InAl3PAs3 in Pmm2, neutral As-on-P antisite, 32-atom cell by PBEsol+D3(BJ) -> calculated maximum bandgap in the neighbourhood of the Fermi energy 1.194 eV, calculated energy gap between occupied and unoccupied states 1.194 eV